Computed values

compound	system	theory	ΔE(BEEF-vdW) vs. the trial's reported lower-lying structure [meV/atom]
zinc blende magnesium sulphide	compare: structure	BEEF-vdW against the same structure relaxed again	-9